First-principles data

r2SCAN on r2SCAN+rVV10 geometries gives iodine-doped 2H-MoSe2 (P63/mmc) at a doping level of 3.2×10²⁰ atoms/cm³ (1% Se-site substitution) (neutral dopants periodically arranged in the layered bulk, cell fixed to the undoped r2SCAN+rVV10 one, spin-orbit interaction omitted) (remark: not checked against measurements) an I-projected weight of the conduction-band edge of 2.4 % and a spin splitting at the bottom of the conduction band (E_minority − E_majority) of 0.017 eV.